## Ho5Mg24 (I-43m)
r²SCAN results
states at the Fermi level per eV per atom of its element (Ho 5d): 1.67

## tetragonal Sn3ZnPt4Ba2 (P-4m2, #115)
r²SCAN results
states at the Fermi level per eV per atom of its element (Ba 5d): 0.58
states at the Fermi level per eV per atom of its element (Pt 5d): 0.30
states at the Fermi level per eV per atom of its element (Zn 3d): 0.008
states at the Fermi level per eV per atom of its element (Sn 5s): 0.049
states at the Fermi level per eV per atom of its element (Sn 5p): 0.68

## rhombohedral Pa3NaK4Se8 (R-3m, #166)
r2SCAN+rVV10 results
states at the Fermi level per eV per atom of its element (Pa 6d): 0.50
states at the Fermi level per eV per atom of its element (Pa 5f): 1.39
states at the Fermi level per eV per atom of its element (Se 4p): 0.042

## monoclinic Al2Ga4La3 (C2/m, #12)
r²SCAN results
states at the Fermi level per eV per atom of its element (La 5d): 0.89
states at the Fermi level per eV per atom of its element (La 4f): 0.058
states at the Fermi level per eV per atom of its element (Ga 4s): 0.009
states at the Fermi level per eV per atom of its element (Ga 4p): 0.19
states at the Fermi level per eV per atom of its element (Al 3p): 0.24

## HfZrPt2Cu2In2 (P-4m2)
r²SCAN results
states at the Fermi level per eV per atom of its element (Hf 5d): 0.65
states at the Fermi level per eV per atom of its element (Zr 4d): 0.73
states at the Fermi level per eV per atom of its element (Pt 5d): 0.18
states at the Fermi level per eV per atom of its element (Cu 3d): 0.13
states at the Fermi level per eV per atom of its element (In 5s): 0.012
states at the Fermi level per eV per atom of its element (In 5p): 0.22

## Zr2AgIn5 (Pbam)
r²SCAN results
states at the Fermi level per eV per atom of its element (Zr 4d): 0.62
states at the Fermi level per eV per atom of its element (Ag 4d): 0.039
states at the Fermi level per eV per atom of its element (In 5s): 0.044
states at the Fermi level per eV per atom of its element (In 5p): 0.15

## orthorhombic AuBaGe2 (Cmcm, #63)
r²SCAN results
states at the Fermi level per eV per atom of its element (Ba 5d): 0.31
states at the Fermi level per eV per atom of its element (Au 5d): 0.048
states at the Fermi level per eV per atom of its element (Ge 4s): 0.019
states at the Fermi level per eV per atom of its element (Ge 4p): 0.27

## Y2Al2SnSi (Amm2)
r²SCAN results
states at the Fermi level per eV per atom of its element (Y 4d): 0.38
states at the Fermi level per eV per atom of its element (Al 3p): 0.10
states at the Fermi level per eV per atom of its element (Sn 5s): 0.015
states at the Fermi level per eV per atom of its element (Sn 5p): 0.25
states at the Fermi level per eV per atom of its element (Si 3p): 0.21

## orthorhombic TiZr3Hf4 (Pmm2, #25)
r²SCAN results
states at the Fermi level per eV per atom of its element (Hf 5d): 0.80
states at the Fermi level per eV per atom of its element (Zr 4d): 0.84
states at the Fermi level per eV per atom of its element (Ti 3d): 1.21

## BaAuIn6 (P4/mmm)
r²SCAN results
states at the Fermi level per eV per atom of its element (Ba 5d): 0.33
states at the Fermi level per eV per atom of its element (Au 5d): 0.060
states at the Fermi level per eV per atom of its element (In 5s): 0.064
states at the Fermi level per eV per atom of its element (In 5p): 0.25

## tetragonal CuAgTl2Se4 (I-4, #82)
r2SCAN+rVV10 results
states at the Fermi level per eV per atom of its element (Tl 6s): 0.00
states at the Fermi level per eV per atom of its element (Tl 6p): 0.001
states at the Fermi level per eV per atom of its element (Ag 4d): 0.009
states at the Fermi level per eV per atom of its element (Cu 3d): 0.028
states at the Fermi level per eV per atom of its element (Se 4p): 0.018

## tetragonal Pt4NiMg5 (P4/mmm, #123)
r²SCAN results
states at the Fermi level per eV per atom of its element (Ni 3d): 0.37
states at the Fermi level per eV per atom of its element (Pt 5d): 0.098